Calculated properties

HSE gives scandium(III) sulfide (Sc2S3) (Fddd) a calculated energy gap of 2.0 eV. Experiment gives it a band gap of 2.8 eV.
HSE gives Mg2SiSe4 (Pnma) a calculated energy gap of 3.1 eV.